DFT results

* vacant O site near the boundary between non-crystalline Al2O3 and non-crystalline SiO2, 0.9 Å into the amorphous SiO2 from interface 1, total charge 0, reaction: Si-Si + HF → Si-F + H-Si: RPBE (remark: one path at one site in one model; not checked against measurements) EIS relative to neutral site + HF(g) 0.11 eV, TS energy referenced to the separated reactants, neutral site and gas-phase HF 2.10 eV, relative energy of the final state (zero: separated neutral site and HF gas molecule) 0.41 eV
* single O atom on free-standing monolayer 1H-MoS2 with two S vacancies, one per face, as close together as possible: HSE06-D3(BJ) on r²SCAN+rVV10 geometries (remark: r2SCAN+rVV10 missed the one such barrier measured; bonds of the sheet break open; only between two bound sites, not for getting free; assumes that the spin changes freely; leaving the opening costs more; partly strain, at r2SCAN+rVV10's lattice constant) barrier height for translocation through the sheet starting from where it lands 0.98 eV
* perovskite-phase BaZrO3 with 2 neodymium substituted for barium and 1 barium vacancy for every 8 formula units, energetically lowest arrangement found, zero-stress geometry, Pmm2, pseudocubic a ≤ b ≤ c, monodomain at 0 K, strain-clamped: PBEsol (remark: the same calculation in r2SCAN+rVV10 missed its lab check; the cell is polar, so this may be a frozen ferroelectric's response) mean static dielectric constant ε0 36.7, static dielectric constant along a 34.0, εb(0) 34.5, static dielectric constant along c 41.5
* oxygen vacancy close to the interface between amorphous SiO2 and (-201) β-Ga2O3, 1.0 Å into β-Ga2O3 from interface 1, site bonded to 3 Ga: r2SCAN (remark: one site in one model; the same calculation in HSE06 missed its lab check) effective correlation energy U_eff at charge state +1 -0.27 eV